a free-standing (111) film of 5 cation layers cut from polar orthorhombic (Pca21) ZrO2, polar axis c, with 1 × (OH⁻ added on the positive face and H⁺ added on the negative face) per 46 Å² cell
functional: r2SCAN+rVV10
remark: not checked against measurements; sensitive to the arrangement of H; the k-mesh can miss a band edge
ionization potential (IP) on the positive-polarization side: 6.52 eV
VBM depth below the vacuum level of the negative polar face: 6.14 eV
EA of the positively polarized surface: 2.42 eV
EA (negative polar face): 2.03 eV
computed E$_{gap}$ (counting any surface states): 4.1 eV

T-phase (P42/nmc) Hf$_{0.5}$Zr$_{0.5}$O$_2$ (001) film with 6 layers of metal ions and vacuum on both sides, indexing cell: 3.6 × 3.6 × 5.2 Å, cation order: alternating Hf/Zr planes, HF coverage: 1 per 26 Å² cell on each face
functional: one-shot HSE06 on r2SCAN+rVV10 orbitals and geometries
remark: not checked against measurements; the film left that phase as it relaxed, and what it became depends on the search; sensitive to the arrangement of H; the k-mesh can miss a band edge
ionisation potential averaged over the two faces: 8.76 eV
electron affinity E$_{vac}$ − E$_C$ (avg. of both sides): 2.93 eV
computed E$_{gap}$ (counting any surface states): 5.8 eV

M-phase (P21/c) HfO$_2$ (111) film with 5 layers of metal ions and vacuum on both sides, clean film held at -1.5% biaxial lattice strain
functional: r2SCAN+rVV10
remark: the same calculation in HSE06 missed its lab check; the k-mesh can miss a band edge
ionisation potential from the bulk valence band maximum averaged over the two faces: 7.54 eV